Sr₂HfS₄ (Pbam), (101) facet / r²SCAN+rVV10 / γ_surf: 0.74 J/m^2
HfMnFe₄ (F4̄3m), (110) facet / r²SCAN / γ_surf: 2.31 J/m^2